First-principles data

Q: What does harmonic transition-state theory on r2SCAN+rVV10//rev-vdW-DF2 give for cyclo[C(CHCH2)CHCHCHCH]_ads → cyclo[C(CHCH)CHCHCHCH]_ads + H_ads at the ruthenium (10-11) surface (remark: the same calculation in rev-vdW-DF2 missed its lab check on barriers)?
A: The log10 k_f(200 °C) in s⁻¹ is 9.7, the log10 k_f(300 °C) in s⁻¹ is 10.3, the log10 k_f(400 °C) in s⁻¹ is 10.8 and the log10 k_b (s⁻¹ per site, unit coverages) at 300 °C is 6.1.

Q: What does harmonic transition-state theory on rev-vdW-DF2 give for NH3* → NH2* + H* on Cp-precovered Mo(110) (2.3 Cp/nm²) (1.75 nm² surface supercell) (remark: this method missed its lab check on clean surfaces' barriers)?
A: The log10 k_f(200 °C) in s⁻¹ is 7.4, the log10 k_f(300 °C) in s⁻¹ is 8.3, the log10 k_f(400 °C) in s⁻¹ is 8.9 and the log10 k_b (s⁻¹ per site, unit coverages) at 300 °C is -0.4.

Q: What does harmonic transition-state theory on r2SCAN+rVV10//rev-vdW-DF2 give for scission of surface-bound IrCl(CO) into surface-bound IrCl and CO on Ir(111) (remark: the same calculation in rev-vdW-DF2 missed its lab check on barriers)?
A: The log10 k_f(200 °C) in s⁻¹ is 8.5, the log10 k_f(300 °C) in s⁻¹ is 9.4, the log10 k_f(400 °C) in s⁻¹ is 10.0 and the log10 k_b (s⁻¹ per site, unit coverages) at 300 °C is 6.3.

Task: estimate the harmonic transition-state theory on r2SCAN+rVV10//rev-vdW-DF2 result for the H-transfer step from adsorbed CH2CHCHC to the Rh(211) surface, CH2CHCHC* → CHCHCHC* + H* (remark: the same calculation in rev-vdW-DF2 missed its lab check on barriers; the slab's lower magnetic state isn't used).
Answer: log10 k_f(200 °C) in s⁻¹ 8.7, log10 k_f(300 °C) in s⁻¹ 9.4, log10 k_f(400 °C) in s⁻¹ 9.9 and log10 k_b (s⁻¹ per site, unit coverages) at 300 °C 7.2